Relaxed structures from a DFT study of Cl on C's site next to interstitial F in SiC (P63mc)

They can include metastable forms and reference structures, such as a clean host or a free molecule. Learned potentials proposed many of the starting structures, and made any amorphous part.

A periodic cell (C79ClFSi80, charge -1, net moment 1 μB), relaxed in HSE06:
161
Lattice="-6.1558 10.6622 0 7.6948 -2.6655 -10.0772 -12.3116 -5.3311 0" pbc="T T T"
Si -3.074 -5.321 -10.061
Si 0 -5.33 -10.071
Si -4.611 -2.663 -10.074
Si 7.689 -2.668 -10.075
Si -6.154 -0.007 -10.073
Si -3.076 0 -10.073
Si -7.697 2.672 -10.064
Si 1.542 2.666 -10.075
Si 0.006 5.327 -10.075
Si 3.074 5.333 -10.071
C -6.119 -5.246 -8.299
C 4.561 -2.737 -8.298
C -3.066 -5.323 -8.186
C -7.709 -2.66 -8.192
C -4.604 -2.657 -8.191
C -1.532 -2.66 -8.2
C 1.527 -2.662 -8.193
C -9.236 -0.003 -8.185
C -6.157 -0.005 -8.185
C -3.076 0.001 -8.187
C 0.006 0.001 -8.191
C 3.101 -0.018 -8.187
C -10.753 2.65 -8.213
C -7.691 2.668 -8.181
C -4.617 2.66 -8.194
C -1.539 2.659 -8.196
C 1.541 2.655 -8.186
C -6.151 5.332 -8.185
C -3.081 5.316 -8.198
C 0.002 5.322 -8.192
Si 4.709 -0.939 -7.819
Si -4.617 -6.218 -7.556
Si -0.004 -3.554 -7.559
Si -6.157 -3.53 -7.582
Si -3.065 -3.549 -7.556
Si -7.7 -0.889 -7.556
Si -1.541 -0.889 -7.562
Si 1.538 -0.89 -7.561
Si -9.231 1.777 -7.56
Si -6.154 1.773 -7.558
Si -3.079 1.776 -7.562
Si -0.005 1.777 -7.562
Si 3.079 1.771 -7.559
Si -4.615 4.433 -7.558
Si -1.536 4.434 -7.565
Si 1.536 4.44 -7.555
Si -3.099 7.091 -7.591
Si -0.005 7.112 -7.563
Si -4.613 -0.89 -7.544
Si -7.69 4.449 -7.541
F -12.518 3.682 -6.791
C -9.28 -3.514 -5.654
C -6.179 -3.513 -5.707
C -3.029 -3.532 -5.681
C -10.771 -0.892 -5.662
C -7.703 -0.898 -5.664
C -4.618 -0.899 -5.658
C -1.567 -0.885 -5.667
C 1.457 -0.879 -5.655
C -12.253 1.684 -5.653
C -9.219 1.769 -5.663
C -6.157 1.764 -5.666
C -3.086 1.771 -5.667
C -0.015 1.781 -5.663
C -10.634 4.423 -5.663
C -7.655 4.449 -5.654
C -4.607 4.427 -5.666
C -1.539 4.415 -5.675
C -6.145 7.111 -5.664
C -3.12 7.089 -5.696
Cl -7.903 -6.116 -5.488
Si -7.694 -2.669 -5.037
Si -4.596 -2.719 -5.004
Si -1.528 -2.66 -5.045
Si -9.231 -0.001 -5.04
Si -6.155 -0.016 -5.047
Si -3.104 -0.005 -5.045
Si -0.074 0.011 -5.034
Si -10.749 2.663 -5.036
Si -7.687 2.672 -5.044
Si -4.625 2.656 -5.05
Si -1.558 2.659 -5.044
Si 1.503 2.703 -5.035
Si -6.134 5.327 -5.041
Si -3.067 5.308 -5.031
Si -0.006 5.285 -5.009
Si -9.194 5.373 -4.991
Si -4.624 7.994 -5.033
Si 2.728 0.189 -4.885
Si -5.544 -4.996 -4.785
Si -1.533 7.433 -4.832
C -9.235 -0.001 -3.151
C -6.169 -0.001 -3.159
C -3.082 0.007 -3.157
C -7.693 2.663 -3.153
C -4.626 2.658 -3.162
C -1.543 2.672 -3.152
C -6.141 5.334 -3.151
C -7.688 7.997 -3.156
C -9.299 -5.3 -3.082
C -10.782 -2.662 -3.148
C -7.697 -2.668 -3.149
C -4.614 -2.613 -3.12
C -12.298 -0.015 -3.126
C -0.02 0.007 -3.145
C -13.864 2.661 -3.082
C -10.772 2.669 -3.145
C -12.345 5.32 -3.079
C -9.175 5.322 -3.106
C -3.095 5.317 -3.139
C -4.617 7.999 -3.148
Si -10.746 6.238 -2.589
Si -10.824 -4.415 -2.465
Si -7.704 -4.438 -2.503
Si -12.307 -1.772 -2.517
Si -9.236 -1.774 -2.519
Si -6.151 -1.768 -2.514
Si -3.076 -1.773 -2.528
Si -13.856 0.855 -2.515
Si -10.77 0.888 -2.515
Si -7.696 0.89 -2.53
Si -4.631 0.883 -2.54
Si -1.556 0.894 -2.526
Si -3.096 3.55 -2.531
Si -15.406 3.558 -2.499
Si -12.315 3.556 -2.506
Si -9.221 3.558 -2.512
Si -6.158 3.556 -2.528
Si -7.673 6.218 -2.504
Si -4.616 6.215 -2.516
Si -6.163 8.887 -2.519
C -4.63 0.886 -0.65
C -10.786 -4.431 -0.598
C -12.292 -1.768 -0.643
C -9.231 -1.776 -0.626
C -6.159 -1.778 -0.619
C -13.852 0.874 -0.611
C -10.769 0.892 -0.623
C -7.696 0.891 -0.634
C -1.547 0.891 -0.638
C -12.311 3.547 -0.614
C -15.393 3.558 -0.612
C -9.233 3.55 -0.619
C -6.156 3.555 -0.627
C -3.088 3.556 -0.644
C -13.856 6.223 -0.614
C -10.762 6.219 -0.638
C -7.681 6.221 -0.615
C -4.617 6.224 -0.623
C -9.224 8.861 -0.649
C -6.154 8.886 -0.63
Si -3.096 -0.034 -0.07
Si -1.522 2.694 -0.065
Si -9.231 0.003 -0.006
Si -6.163 -0.001 -0.009
Si -7.697 2.665 -0.005
Si -4.62 2.661 -0.025
Si -12.3 5.334 -0.012
Si -9.236 5.335 -0.011
Si -3.084 5.33 -0.003
Si -10.769 7.98 -0.015

A periodic cell (C79ClFSi80), relaxed in HSE06:
161
Lattice="-6.1558 10.6622 0 7.6948 -2.6655 -10.0772 -12.3116 -5.3311 0" pbc="T T T"
Si -3.079 -0.019 -10.073
Si -7.764 2.647 -10.076
Si 1.594 2.648 -10.053
Si 0.005 5.35 -10.072
Si 1.596 -2.675 -10.043
Si 4.599 -2.612 -10.034
Si -4.981 2.433 -9.902
Si -1.255 2.497 -9.947
Si -3.063 6.023 -9.825
C -6.155 -5.317 -8.199
C -3.079 -5.336 -8.198
C -7.703 -2.671 -8.193
C -4.619 -2.659 -8.2
C -1.543 -2.668 -8.199
C 1.499 -2.637 -8.156
C -9.243 -0.006 -8.185
C -6.181 -0.016 -8.191
C -3.076 0 -8.198
C 0.001 0.004 -8.187
C 3.077 0 -8.182
C -7.715 2.65 -8.189
C -10.778 2.661 -8.195
C 1.55 2.66 -8.168
C -6.152 5.328 -8.2
C -0.004 5.333 -8.182
C 4.648 -2.623 -8.146
C -4.683 2.618 -8.11
C -1.522 2.646 -8.148
C -3.081 5.298 -8.119
Si -4.627 -6.224 -7.58
Si -6.16 -3.551 -7.578
Si -3.077 -3.553 -7.581
Si -0.004 -3.547 -7.556
Si -7.712 -0.904 -7.553
Si -4.624 -0.881 -7.58
Si -1.533 -0.896 -7.561
Si -9.254 1.772 -7.555
Si -7.689 4.433 -7.582
Si -3.082 7.141 -7.609
Si 1.532 -0.887 -7.541
Si 4.627 -0.872 -7.542
Si -6.216 1.739 -7.5
Si -3.089 1.759 -7.541
Si 0.029 1.758 -7.519
Si 3.082 1.769 -7.546
Si -4.626 4.437 -7.545
Si -1.539 4.446 -7.543
Si 1.534 4.441 -7.549
Si -0.004 7.121 -7.547
C -9.237 -3.556 -5.656
C -3.08 -3.554 -5.692
C -6.164 -3.55 -5.691
C -10.774 -0.89 -5.656
C -7.699 -0.893 -5.659
C -4.618 -0.853 -5.706
C -1.539 -0.886 -5.671
C -12.314 1.775 -5.654
C -9.241 1.775 -5.658
C -3.077 1.784 -5.663
C -10.78 4.435 -5.69
C -7.671 4.424 -5.703
C -4.618 4.442 -5.662
C -1.533 4.443 -5.656
C -6.156 7.102 -5.667
C -3.077 7.124 -5.669
C -7.695 -6.206 -5.646
C 1.539 -0.881 -5.649
C -6.174 1.767 -5.635
C 0.003 1.774 -5.643
Si -6.153 -5.324 -5.064
Si -1.534 -2.667 -5.053
Si -4.63 -2.623 -5.13
Si -9.21 5.301 -5.131
Si -3.077 5.347 -5.053
Si -9.237 -5.328 -5.028
Si -10.771 -2.665 -5.03
Si -7.701 -2.671 -5.043
Si -12.311 0.001 -5.033
Si -9.236 -0.002 -5.033
Si -6.16 -0.004 -5.032
Si -3.075 0.007 -5.042
Si -0.002 -0.004 -5.028
Si -10.781 2.664 -5.042
Si -7.702 2.663 -5.034
Si -4.622 2.67 -5.039
Si -1.539 2.672 -5.031
Si -6.152 5.329 -5.044
Si -4.613 7.994 -5.045
Si -1.547 7.999 -5.043
C -4.667 -2.576 -3.288
C -9.191 5.25 -3.28
C -7.707 -2.672 -3.155
C -6.155 0.008 -3.152
C -3.075 0.015 -3.162
C -4.616 2.673 -3.161
C -6.149 5.328 -3.155
C -3.075 5.336 -3.159
C -7.678 8.004 -3.176
C -4.617 7.996 -3.152
C -9.229 -5.332 -3.14
C -10.775 -2.665 -3.145
C -12.31 0 -3.147
C -9.231 -0.001 -3.146
C -0.002 0.003 -3.144
C -13.846 2.674 -3.148
C -10.778 2.66 -3.143
C -7.688 2.659 -3.148
C -1.539 2.671 -3.149
C -12.275 5.353 -3.139
Si -10.67 6.291 -2.844
Si -9.227 3.536 -2.555
Si -10.778 -4.443 -2.518
Si -7.691 -4.442 -2.52
Si -12.314 -1.776 -2.518
Si -9.238 -1.779 -2.518
Si -6.174 -1.769 -2.548
Si -3.08 -1.767 -2.531
Si -13.851 0.887 -2.527
Si -10.771 0.882 -2.519
Si -7.686 0.886 -2.51
Si -4.611 0.901 -2.523
Si -1.544 0.896 -2.51
Si -15.395 3.549 -2.523
Si -12.31 3.556 -2.522
Si -6.149 3.557 -2.521
Si -3.079 3.559 -2.524
Si -7.695 6.212 -2.54
Si -4.614 6.219 -2.526
Si -6.156 8.885 -2.526
F -9.502 6.975 -1.755
C -6.2 -1.782 -0.67
C -10.799 -4.442 -0.627
C -12.306 -1.768 -0.628
C -9.233 -1.785 -0.627
C -2.998 -1.674 -0.63
C -13.858 0.858 -0.632
C -10.765 0.886 -0.627
C -7.68 0.881 -0.622
C -4.613 0.934 -0.645
C -1.536 0.923 -0.621
C -15.404 3.54 -0.627
C -12.356 3.483 -0.616
C -9.226 3.533 -0.64
C -6.149 3.554 -0.622
C -3.078 3.557 -0.629
C -13.908 6.197 -0.613
C -7.623 6.197 -0.6
C -4.601 6.218 -0.626
C -6.152 8.885 -0.628
Cl -10.967 6.093 -0.392
Si -13.846 -2.652 -0.008
Si -10.776 -2.664 -0.007
Si -7.693 -2.666 -0.003
Si -12.306 -0.003 -0.008
Si -9.217 -0.004 -0.006
Si -0.026 0.003 -0.006
Si -13.9 2.601 -0.001
Si -7.665 2.63 0.001
Si -4.611 2.671 -0.002
Si -3.078 5.316 -0.004
Si -4.63 7.991 0.001

A periodic cell (C79ClFSi80, charge +2), relaxed in HSE06:
161
Lattice="-6.1558 10.6622 0 7.6948 -2.6655 -10.0772 -12.3116 -5.3311 0" pbc="T T T"
Si -7.694 -2.663 -10.074
Si 0.006 0.001 -10.075
Si -3.079 5.331 -10.075
Cl -7.421 2.523 -8.479
C -6.176 -5.323 -8.192
C -3.116 -5.231 -8.224
C -7.698 -2.65 -8.184
C -4.632 -2.664 -8.199
C -1.537 -2.654 -8.19
C 1.529 -2.663 -8.19
C 4.569 -2.661 -8.194
C -9.234 0.03 -8.187
C -6.122 -0.049 -8.194
C -3.067 -0.005 -8.188
C 0.008 0.005 -8.187
C 3.073 0.006 -8.189
C -10.899 2.645 -8.227
C -4.539 2.661 -8.19
C -1.507 2.665 -8.193
C 1.551 2.667 -8.19
C -6.17 5.318 -8.185
C -3.089 5.326 -8.186
C -0.015 5.321 -8.191
Si -4.647 -6.208 -7.563
Si -6.166 -3.551 -7.558
Si -3.098 -3.495 -7.565
Si 0.002 -3.53 -7.554
Si -4.585 -0.932 -7.555
Si -1.524 -0.884 -7.557
Si 1.541 -0.882 -7.557
Si 4.601 -0.884 -7.559
Si -3.001 1.77 -7.554
Si 0.018 1.776 -7.557
Si 3.081 1.777 -7.557
Si -1.545 4.435 -7.555
Si 1.519 4.427 -7.554
Si -3.101 7.106 -7.559
Si -0.086 7.095 -7.571
Si -7.697 -0.885 -7.537
Si -4.611 4.443 -7.532
Si -5.807 1.583 -7.446
Si -9.536 1.69 -7.41
Si -7.757 4.731 -7.418
F -8.977 3.389 -7.11
C -7.699 -6.22 -5.659
C -9.232 -3.556 -5.658
C -6.154 -3.554 -5.666
C -3.083 -3.544 -5.667
C -10.779 -0.902 -5.662
C -7.696 -0.888 -5.654
C -4.617 -0.889 -5.663
C -1.541 -0.889 -5.666
C 1.542 -0.884 -5.658
C -12.323 1.77 -5.675
C -6.14 1.77 -5.654
C -3.072 1.776 -5.662
C 0 1.773 -5.665
C -10.78 4.443 -5.658
C -1.54 4.439 -5.663
C -6.155 7.118 -5.664
C -3.084 7.106 -5.667
C -9.271 1.695 -5.575
C -4.611 4.446 -5.646
C -7.643 4.508 -5.581
Si -6.154 -5.332 -5.05
Si -7.69 -2.667 -5.052
Si -0.006 -0.002 -5.05
Si -4.619 8 -5.054
Si -1.542 7.99 -5.057
Si -4.62 -2.667 -5.034
Si -1.542 -2.661 -5.038
Si -9.247 -0.055 -4.984
Si -6.157 -0.024 -5.014
Si -3.074 -0.003 -5.035
Si 3.078 0.001 -5.042
Si -10.804 2.664 -5.007
Si -7.703 2.668 -5.029
Si -4.591 2.68 -5.012
Si -1.533 2.666 -5.037
Si 1.534 2.658 -5.048
Si -3.068 5.334 -5.035
Si -0.004 5.326 -5.041
Si -9.248 5.353 -5.007
Si -6.115 5.366 -4.984
C -10.775 -2.658 -3.16
C -7.688 -2.65 -3.171
C -12.308 -0.003 -3.153
C -3.083 -0.002 -3.151
C -0.015 -0.005 -3.163
C -13.835 2.652 -3.174
C -7.689 2.662 -3.153
C -1.541 2.666 -3.152
C -12.291 5.325 -3.168
C -7.698 7.995 -3.152
C -4.629 7.985 -3.173
C -9.23 -5.333 -3.108
C -4.617 -2.665 -3.147
C -9.234 -0.019 -3.118
C -6.155 0.001 -3.141
C -10.776 2.662 -3.133
C -4.614 2.666 -3.14
C -9.231 5.334 -3.134
C -6.14 5.339 -3.117
C -3.074 5.332 -3.147
Si -10.821 -4.421 -2.569
Si -7.635 -4.411 -2.589
Si -15.388 3.489 -2.592
Si -12.319 -1.775 -2.526
Si -9.231 -1.786 -2.515
Si -6.15 -1.774 -2.515
Si -3.079 -1.777 -2.518
Si -13.844 0.879 -2.527
Si -10.774 0.881 -2.511
Si -7.695 0.884 -2.51
Si -4.615 0.889 -2.514
Si -1.552 0.891 -2.525
Si -12.31 3.553 -2.526
Si -9.232 3.553 -2.515
Si -6.151 3.556 -2.51
Si -3.074 3.558 -2.514
Si -10.764 6.223 -2.516
Si -7.688 6.223 -2.511
Si -4.607 6.219 -2.505
Si -6.161 8.88 -2.533
C -15.383 3.5 -0.703
C -13.797 6.242 -0.702
C -10.797 -4.433 -0.65
C -12.317 -1.779 -0.634
C -9.229 -1.78 -0.628
C -6.159 -1.778 -0.619
C -13.847 0.883 -0.631
C -10.773 0.884 -0.62
C -7.694 0.891 -0.622
C -4.622 0.892 -0.625
C -1.549 0.892 -0.634
C -12.306 3.551 -0.628
C -9.229 3.552 -0.623
C -6.155 3.556 -0.621
C -3.08 3.56 -0.622
Si -15.368 5.32 -0.584
C -10.763 6.22 -0.623
C -7.69 6.22 -0.622
C -4.611 6.229 -0.613
C -9.238 8.885 -0.623
C -6.161 8.879 -0.64
Si -7.7 -2.657 -0.012
Si -10.771 -2.637 -0.018
Si -12.312 -0.004 -0.009
Si -9.23 0.005 -0.003
Si -6.158 0.004 -0.001
Si -3.091 0.002 -0.005
Si -0.034 -0.02 -0.022
Si -13.828 2.649 -0.025
Si -10.761 2.66 -0.002
Si -4.618 2.668 0
Si -1.547 2.667 -0.003
Si -12.282 5.321 -0.022
Si -9.221 5.329 -0.004
Si -6.152 5.332 -0.002
Si -7.704 7.992 -0.004
Si -4.631 8.003 -0.015

A periodic cell (C79ClFSi80, charge +2), relaxed in HSE06:
161
Lattice="-6.1558 10.6622 0 7.6948 -2.6655 -10.0772 -12.3116 -5.3311 0" pbc="T T T"
Si -0.017 -5.326 -10.07
Si 4.634 -2.593 -10.056
Si -3.083 -0.013 -10.07
Si 3.085 0.004 -10.073
Si 1.607 2.649 -10.054
Si 0.014 5.342 -10.064
Si 3.066 5.325 -10.075
Si -5.01 2.441 -9.882
Si -1.228 2.491 -9.94
Si -3.076 5.692 -9.94
C -6.157 -5.327 -8.201
C -3.078 -5.333 -8.201
C -7.7 -2.668 -8.194
C -4.618 -2.66 -8.2
C -1.536 -2.662 -8.2
C 1.538 -2.662 -8.189
C 4.615 -2.648 -8.171
C -9.242 -0.003 -8.186
C -6.178 -0.006 -8.191
C -3.076 0.003 -8.199
C 0.002 0.001 -8.189
C 3.079 0.002 -8.183
C -10.783 2.663 -8.197
C -7.714 2.652 -8.191
C 1.55 2.659 -8.17
C -6.156 5.334 -8.198
C 0.001 5.334 -8.183
C -4.68 2.632 -8.099
C -1.527 2.655 -8.147
C -3.083 5.351 -8.147
Si -4.625 -6.222 -7.581
Si -6.16 -3.553 -7.579
Si -3.076 -3.551 -7.58
Si -0.004 -3.549 -7.558
Si -7.709 -0.901 -7.552
Si -4.625 -0.879 -7.582
Si -1.538 -0.892 -7.558
Si -9.255 1.772 -7.553
Si -7.695 4.434 -7.582
Si 1.543 -0.884 -7.549
Si 4.621 -0.873 -7.549
Si -6.218 1.744 -7.486
Si -3.09 1.753 -7.534
Si 0.035 1.758 -7.508
Si 3.087 1.773 -7.543
Si -4.646 4.448 -7.534
Si 1.542 4.44 -7.546
Si -1.52 4.456 -7.538
Si -0.002 7.117 -7.549
Si -3.078 7.152 -7.509
C -7.693 -6.212 -5.653
C -9.233 -3.555 -5.653
C -3.077 -3.552 -5.694
C -6.163 -3.55 -5.692
C -10.774 -0.888 -5.657
C -7.699 -0.891 -5.658
C -1.54 -0.884 -5.669
C 1.54 -0.887 -5.658
C -4.618 -0.848 -5.709
C -12.315 1.779 -5.658
C -9.241 1.778 -5.659
C -3.076 1.785 -5.659
C -10.777 4.436 -5.693
C -7.663 4.425 -5.709
C -4.611 4.444 -5.659
C -1.538 4.446 -5.66
C -6.154 7.108 -5.669
C -6.173 1.77 -5.626
C 0.005 1.775 -5.64
C -3.077 7.119 -5.639
Si -6.151 -5.324 -5.074
Si -1.538 -2.663 -5.052
Si -4.629 -2.618 -5.146
Si -9.202 5.299 -5.147
Si -9.234 -5.328 -5.033
Si -10.767 -2.662 -5.028
Si -7.697 -2.668 -5.041
Si -12.309 0.003 -5.034
Si -9.237 0 -5.036
Si -6.161 -0.003 -5.035
Si -3.076 0.008 -5.046
Si -0.001 -0.004 -5.03
Si -13.845 2.673 -5.029
Si -10.778 2.667 -5.044
Si -7.703 2.666 -5.035
Si -4.62 2.666 -5.032
Si -1.537 2.67 -5.031
Si -6.151 5.332 -5.046
Si -3.075 5.334 -5.032
Si -4.623 8.001 -5.03
C -4.662 -2.571 -3.299
C -9.177 5.248 -3.3
C -3.075 0.017 -3.159
C -6.142 5.328 -3.159
C -3.072 5.336 -3.151
C -7.683 8.006 -3.165
C -9.225 -5.33 -3.145
C -10.772 -2.663 -3.145
C -7.701 -2.666 -3.141
C -12.31 0.003 -3.15
C -9.234 0.002 -3.149
C -6.156 0.011 -3.149
C 0.002 0.002 -3.148
C -13.844 2.678 -3.143
C -10.778 2.664 -3.143
C -7.688 2.663 -3.149
C -4.614 2.67 -3.15
C -1.537 2.673 -3.149
C -12.269 5.359 -3.141
C -4.616 7.998 -3.147
Si -10.658 6.288 -2.907
Si -6.166 -1.761 -2.564
Si -3.087 -1.76 -2.551
Si -9.227 3.541 -2.565
Si -7.687 6.207 -2.551
Si -10.775 -4.44 -2.524
Si -7.689 -4.441 -2.525
Si -12.311 -1.773 -2.522
Si -9.24 -1.774 -2.521
Si -13.847 0.89 -2.524
Si -10.774 0.886 -2.523
Si -7.695 0.891 -2.531
Si -4.612 0.897 -2.524
Si -1.537 0.897 -2.526
Si -15.393 3.554 -2.522
Si -12.307 3.563 -2.523
Si -6.148 3.558 -2.524
Si -3.075 3.558 -2.521
Si -4.611 6.22 -2.525
Si -6.155 8.887 -2.527
F -9.525 6.942 -1.762
C -10.803 -4.438 -0.631
C -12.308 -1.769 -0.63
C -9.234 -1.777 -0.628
C -6.166 -1.764 -0.642
C -13.856 0.865 -0.631
C -10.772 0.894 -0.629
C -7.702 0.887 -0.634
C -4.619 0.899 -0.623
C -1.534 0.91 -0.63
C -15.406 3.547 -0.627
C -12.351 3.51 -0.613
C -9.229 3.543 -0.643
C -6.147 3.55 -0.623
C -3.079 3.552 -0.628
C -13.912 6.21 -0.613
C -7.62 6.197 -0.605
C -4.598 6.22 -0.628
C -6.161 8.885 -0.629
C -9.218 8.965 -0.605
Cl -10.974 6.107 -0.379
Si -13.846 -2.651 -0.008
Si -10.78 -2.663 -0.007
Si -12.31 -0.001 -0.007
Si -9.238 -0.001 -0.005
Si -6.166 0.04 0
Si -0.017 0 -0.005
Si -13.903 2.608 0.001
Si -7.666 2.64 0
Si -15.469 5.318 0
Si -3.076 5.318 -0.003

A periodic cell (C79ClFSi80, charge +1, net moment 1 μB), relaxed in HSE06:
161
Lattice="-6.1558 10.6622 0 7.6948 -2.6655 -10.0772 -12.3116 -5.3311 0" pbc="T T T"
Si -7.693 -2.66 -10.074
Si 0.002 0.003 -10.076
Si -1.532 2.662 -10.076
Si -3.081 5.328 -10.074
Cl -7.417 2.516 -8.436
C -6.173 -5.322 -8.195
C -3.111 -5.232 -8.231
C -7.701 -2.656 -8.186
C -4.628 -2.657 -8.195
C -1.534 -2.656 -8.191
C 1.53 -2.663 -8.192
C 4.574 -2.66 -8.196
C -6.15 -0.066 -8.219
C -9.243 0.023 -8.19
C -3.051 -0.014 -8.205
C 0.011 0.005 -8.189
C 3.074 0.004 -8.192
C -10.894 2.642 -8.235
C -4.539 2.691 -8.213
C -1.513 2.66 -8.19
C 1.549 2.666 -8.192
C -6.169 5.326 -8.186
C -3.086 5.331 -8.186
C -0.018 5.319 -8.193
Si -4.64 -6.209 -7.568
Si -6.16 -3.547 -7.561
Si -3.098 -3.495 -7.569
Si 0 -3.534 -7.556
Si -4.592 -0.896 -7.552
Si -1.523 -0.884 -7.567
Si 1.541 -0.883 -7.562
Si 4.606 -0.883 -7.564
Si -3.035 1.758 -7.552
Si 0.013 1.777 -7.56
Si 3.081 1.777 -7.562
Si -1.548 4.429 -7.559
Si 1.519 4.428 -7.558
Si -3.098 7.107 -7.561
Si -0.08 7.093 -7.575
Si -7.697 -0.884 -7.549
Si -4.614 4.441 -7.543
Si -5.614 1.468 -7.362
Si -9.509 1.696 -7.429
Si -7.751 4.708 -7.435
F -9.007 3.408 -7.092
C -7.698 -6.22 -5.666
C -9.232 -3.554 -5.666
C -6.155 -3.555 -5.667
C -3.082 -3.547 -5.669
C -10.78 -0.902 -5.665
C -7.694 -0.889 -5.658
C -4.617 -0.899 -5.655
C -1.541 -0.89 -5.672
C 1.54 -0.885 -5.666
C -12.323 1.771 -5.677
C -3.065 1.78 -5.656
C 0.002 1.773 -5.667
C -10.784 4.446 -5.659
C -4.61 4.443 -5.651
C -1.539 4.44 -5.665
C -6.153 7.118 -5.665
C -3.083 7.107 -5.669
C -9.267 1.694 -5.584
C -6.139 1.768 -5.624
C -7.639 4.504 -5.59
Si -7.69 -2.666 -5.055
Si -0.007 -0.003 -5.055
Si 3.077 0.002 -5.053
Si 1.535 2.658 -5.051
Si -4.619 8.001 -5.056
Si -1.542 7.992 -5.058
Si -6.156 -5.331 -5.05
Si -4.619 -2.67 -5.034
Si -1.543 -2.661 -5.043
Si -9.243 -0.054 -4.992
Si -6.153 -0.023 -5.005
Si -3.079 -0.001 -5.042
Si -10.8 2.663 -5.013
Si -7.696 2.664 -5.031
Si -4.592 2.675 -5.004
Si -1.531 2.667 -5.036
Si -9.244 5.35 -5.015
Si -3.07 5.332 -5.039
Si -0.004 5.327 -5.045
Si -6.114 5.363 -4.991
C -10.775 -2.658 -3.163
C -7.69 -2.654 -3.172
C -12.309 -0.001 -3.159
C -3.083 -0.002 -3.153
C -0.015 -0.004 -3.167
C -13.84 2.656 -3.174
C -1.538 2.669 -3.151
C -12.298 5.326 -3.167
C -3.075 5.333 -3.151
C -7.699 7.995 -3.155
C -4.628 7.988 -3.174
C -9.234 -5.331 -3.14
C -4.618 -2.669 -3.145
C -9.234 -0.018 -3.123
C -6.157 -0.005 -3.131
C -10.777 2.663 -3.137
C -7.692 2.663 -3.149
C -4.611 2.669 -3.131
C -9.232 5.333 -3.14
C -6.14 5.339 -3.121
Si -10.811 -4.426 -2.571
Si -7.654 -4.42 -2.585
Si -15.391 3.509 -2.589
Si -12.317 -1.773 -2.527
Si -9.231 -1.786 -2.518
Si -6.153 -1.78 -2.513
Si -3.081 -1.777 -2.52
Si -13.846 0.882 -2.529
Si -10.775 0.881 -2.514
Si -7.696 0.885 -2.51
Si -4.616 0.889 -2.514
Si -1.551 0.892 -2.528
Si -12.314 3.554 -2.524
Si -9.233 3.554 -2.516
Si -6.152 3.557 -2.51
Si -3.073 3.559 -2.512
Si -10.766 6.221 -2.517
Si -7.691 6.222 -2.514
Si -4.607 6.221 -2.509
Si -6.162 8.88 -2.536
C -10.803 -4.429 -0.658
C -15.391 3.514 -0.702
C -13.814 6.241 -0.7
C -12.318 -1.774 -0.636
C -9.23 -1.778 -0.631
C -6.161 -1.78 -0.618
C -13.849 0.885 -0.638
C -10.775 0.885 -0.626
C -7.696 0.892 -0.621
C -4.623 0.891 -0.624
C -1.552 0.894 -0.637
C -12.311 3.554 -0.628
C -9.23 3.555 -0.627
C -6.156 3.557 -0.621
C -3.08 3.561 -0.622
C -10.765 6.22 -0.628
C -7.693 6.219 -0.624
C -4.612 6.229 -0.616
C -9.24 8.885 -0.624
C -6.164 8.879 -0.643
Si -15.38 5.327 -0.482
Si -7.701 -2.66 -0.01
Si -10.775 -2.635 -0.021
Si -12.314 0.002 -0.003
Si -9.234 0.006 -0.003
Si -6.16 0.002 -0.002
Si -3.091 0.002 -0.006
Si -0.036 -0.017 -0.026
Si -13.841 2.651 -0.021
Si -10.762 2.66 -0.004
Si -4.618 2.669 -0.001
Si -1.545 2.67 -0.004
Si -12.29 5.329 -0.017
Si -6.154 5.334 -0.003
Si -7.705 7.991 -0.005
Si -4.63 8.004 -0.015
